We ran HSE06 ΔSCF on r²SCAN+rVV10 geometries on a surface Ge atom (bonded to 3 Ge, and to O of the adsorbate; 0.1 Å below the adsorbate-free surface's top heavy atom) beside reacted O3 (turned into HO3 (with H from the slab, on Ge)) on Ge(100)-(2×1), with one H on each dimer atom (coverage 0.78 per nm²) (remark: a 3p hole stands in for the 3d one; other products may be lower) and found that its core-level Ge 3d5/2 binding energy (from the vacuum level of the adsorbate-free surface, calibrated to one measured line) is 34.22 eV and its core-level Ge 3d5/2 binding-energy shift (relative to the substrate's own line) is 0.51 eV.